Mo(110), with half a layer of O in threefold hollows (2×1), C atom (bonded to H, O and C, and to Mo of the surface) of intact adsorbed benzaldehyde, coverage 0.89 per nm² / RPBE ΔSCF on r2SCAN+rVV10 geometries (remark: not checked against measurements) / core-level C 1s binding-energy shift (relative to C bonded to H, O and C in gaseous benzaldehyde, after adding the adsorbate-free surface's work function): -3.64 eV
Ru (0001), bare, reaction HfI4 → HfI3* + I* at a full inhibitor layer of pyridine (bound by pyridine → pyridine*; 2.5 per nm²), slab cell with a surface area of 1.57 nm² / r2SCAN+rVV10 (remark: not checked against measurements; from a constrained structure, not a true saddle; the inhibitors move aside, over an unknown barrier) / ΔE‡ relative to the separated reactants: -1.72 eV / TS energy on the inhibited surface relative to that on the uninhibited surface, each at its best site: 3.85 eV
Mo(N(CH3)2)4 adsorbed on Si-terminated tetragonal MoSi2(112) precovered with 15.7 Si per nm², lateral cell area: 1.65 nm² / rev-vdW-DF2 (remark: the surface itself rearranges; the layer rearranges into a lower form than its reference; an adsorbed state may be short-lived; the search may have missed a lower arrangement of the layer; the layer is metastable) / minimum bond length from adsorbed-species molybdenum to surface silicon: 2.66 Å / minimum bond length from adsorbed-species nitrogen to surface silicon: 1.83 Å / longest Mo–N bond in the adsorbed species: 2.34 Å / longest C–N bond in the adsorbed species: 1.48 Å
aqueous ionization of [Sn(OH)(H2O)3]⁺ to [Sn(OH)2(H2O)] and H⁺ accompanied by H2O loss / PBE0-D3(BJ)/SMD//B3LYP-D4 with no outer waters and a literature proton hydration energy (remark: the same calculation in ωB97M-V/SMD missed its lab check; the method's mean absolute error on like measurements is 4.1 log units) / ionisation constant pKa at 25 °C: 3.6
amorphous InGaZnO4, Zn atom (neighbours O at 1.91, 1.93 and 1.95 Å; nearest metal In at 2.92 Å; 2.03 Å from the defect) at an O vacancy (charge +1; the missing O was bonded to 1 In and 3 Zn; nearest metals Zn at 2.0 Å, In at 2.1 Å, Zn at 2.2 Å, Zn at 2.5 Å and Zn at 3.4 Å) / HSE06 on r2SCAN geometries (remark: a learned potential made the glass; it may ionize in a larger cell; this form is never the stable one in HSE06) / l = 0 component of the spin population in the atom's PAW augmentation sphere: 0.011 electrons / on-site p spin magnetisation within the PAW radius: 0.010 electrons / atomic d spin population ρ_d within the PAW radius: 0.005 electrons
amorphous SiO2 film surface with an areal OH density of 4.1/nm², reaction O-H* + Ti(NMe2)4 → O-Ti(NMe2)3* + HNMe2 (Ti(NMe2)4 = tetrakis(dimethylamido)titanium) at a full inhibitor layer of bis(dimethylamino)dimethylsilane (bound by SiMe2(NMe2)2 + H* → SiC4H12N* + C2H7N; 2.1 per nm²), less one molecule per cell,, 1.45 nm² slab cell, gas phase at 10 Pa / transition-state theory on HSE06-D3(BJ)//r2SCAN+rVV10 (remark: not checked against measurements; one patch of a glass that a learned potential made; the reference layer relaxed to a lower form; the slab has a lower form; with estimated vibrations) / log10 of net reaction events per site per second at 150 °C, disregarding competing reactions: 4.1 / log10 of net reaction events per site per second at 250 °C, disregarding competing reactions: 3.2 / log10 of net reaction events per site per second at 350 °C, disregarding competing reactions: 2.2
4H-SiC (space group P63mc), Cl on C's site, 4H polytype, hexagonal (h) C site, charge +3, no free-carrier scattering, 1e20 defects/cm³ / PBEsol (partly with r2SCAN force constants) + T-matrix and Boltzmann transport (remark: the same calculation in r2SCAN missed its lab check on dopants that give free carriers; from a small supercell, whose images affect the defect strongly) / average phonon-defect relaxation rate 1/τ at 2 THz, mass mismatch only: 0.060 ns⁻¹ / average phonon-defect relaxation rate 1/τ at 3 THz, mass mismatch only: 0.33 ns⁻¹ / average phonon-defect relaxation rate 1/τ at 4 THz, mass mismatch only: 1.2 ns⁻¹ / average phonon-defect relaxation rate 1/τ at 6 THz, mass mismatch only: 11 ns⁻¹ / average phonon-defect relaxation rate 1/τ at 8 THz, mass mismatch only: 48 ns⁻¹ / average phonon-defect relaxation rate 1/τ at 12 THz, mass mismatch only: 21 ns⁻¹
monoclinic HfO2, Re_Hf defect, M_tot = 0 μ_B at q = +3, M_tot = 1 μ_B at q = +2 / HISS / generalised configuration coordinate offset ΔQ between the +3 and +2 charge states: 2.03 amu^½ Å / maximum atomic displacement between charge states +3 and +2: 0.13 Å